At the r2SCAN on HSE06 geometries level, Y on Zr's site next to a vacancy of O in monoclinic ZrO2 [P21/c] (charge 0, spin 1/2, on the O site with 3 Zr at a mean 2.09 Å, about C1 symmetry, nucleus: Zr with 7 O at 2.06 to 2.27 Å, 3.4 Å from the atom with the most spin) (remark: not checked against measurements) shows a ⁹¹Zr nuclear quadrupole coupling constant (NQCC) of -26.6 MHz.